AcN [P6<sub>3</sub>mc]
functional: DFT-r2SCAN
electronic DOS in a window of about ±0.4 eV centered on the Fermi energy: 0.046 states/eV per atom

Sc<sub>5</sub>Ta<sub>5</sub>Ge<sub>6</sub> [Pm], neutral germanium vacancy defect (site 1 of 6), 32 atoms/cell
functional: DFT-PBE
electronic DOS in a window of about ±0.4 eV centered on the Fermi energy: 0.684 states/eV per atom

CrB-type CaSi, antimony-for-silicon substitution, 25% Sb doping
functional: DFT-PBEsol
remark: doubtful: the average over energy may be far from the value at the Fermi level itself, and can even change the other way
electronic DOS in a window of about ±0.4 eV centered on the Fermi energy: 0.475 states/eV per atom

Ta<sub>6</sub>In<sub>5</sub> [P6<sub>3</sub>/mmc], neutral indium vacancy defect (next to 2 In and 6 Ta), 44 atoms/cell
functional: DFT-PBE
remark: doubtful: the average over energy may be far from the value at the Fermi level itself, and can even change the other way
electronic DOS in a window of about ±0.4 eV centered on the Fermi energy: 0.567 states/eV per atom

MoSi [P2<sub>1</sub>3], gallium-for-silicon substitution, 25% Ga doping
functional: DFT-PBE
remark: doubtful: the average over energy may be far from the value at the Fermi level itself, and can even change the other way
electronic DOS in a window of about ±0.4 eV centered on the Fermi energy: 0.602 states/eV per atom

Fe<sub>3</sub>Cu [Pm-3m]
functional: DFT-PBEsol
electronic DOS in a window of about ±0.4 eV centered on the Fermi energy: 1.008 states/eV per atom
spin polarization around the Fermi energy: 5.05 %
G<sub>H</sub>: 84.01 GPa
Hill-averaged Young's modulus: 216.9 GPa
highest Γ-point phonon frequency of the simulation cell: 314.8 cm⁻¹
highest spin moment of any atom: 1.982 Bohr magnetons

TiIrO<sub>4</sub> [Cmmm], neutral oxygen vacancy defect (next to 2 Ir and 1 Ti), 24 atoms/cell
functional: DFT (LDA)
electronic DOS in a window of about ±0.4 eV centered on the Fermi energy: 0.424 states/eV per atom

Ti<sub>2</sub>C [Fd-3m], boron-for-carbon substitution, 25% B doping
functional: DFT-PBE
electronic DOS in a window of about ±0.4 eV centered on the Fermi energy: 0.623 states/eV per atom

ordered Ge<sub>0.5</sub>SiSn<sub>0.5</sub>C [Cm]
functional: AM05
electronic DOS in a window of about ±0.4 eV centered on the Fermi energy: 0.232 states/eV per atom

Al<sub>4</sub>HfZrC<sub>5</sub> [R3m], neutral aluminum vacancy defect (site 4 of 4), 33 atoms/cell
functional: DFT-PBEsol
remark: doubtful
electronic DOS in a window of about ±0.4 eV centered on the Fermi energy: 0.287 states/eV per atom

NbSn<sub>2</sub>S<sub>6</sub> [P-3m1], indium-for-tin substitution, 12.5% In doping
functional: DFT-PBE
electronic DOS in a window of about ±0.4 eV centered on the Fermi energy: 0.330 states/eV per atom

HfZrTiN<sub>3</sub> [P3m1], sulfur-for-nitrogen substitution (next to 3 Hf and 3 Zr), 16.7% S doping
functional: AM05
electronic DOS in a window of about ±0.4 eV centered on the Fermi energy: 0.353 states/eV per atom

TiNbAlC [P-6m2], tin-for-aluminum substitution (next to 6 Al and 6 Ti), 12.5% Sn doping
functional: DFT-PBE
electronic DOS in a window of about ±0.4 eV centered on the Fermi energy: 0.349 states/eV per atom

NiSi [Pmmn], aluminum-for-silicon substitution, 6.25% Al doping
functional: DFT-PBEsol
electronic DOS in a window of about ±0.4 eV centered on the Fermi energy: 0.250 states/eV per atom

Zr6Co4GeSi5 [Cm]
functional: DFT-PBE
electronic DOS in a window of about ±0.4 eV centered on the Fermi energy: 0.752 states/eV per atom

Rh3Al [P63/mmc], Ga substituting for Al, 1 in 6
functional: DFT-r2SCAN
electronic DOS in a window of about ±0.4 eV centered on the Fermi energy: 0.838 states/eV per atom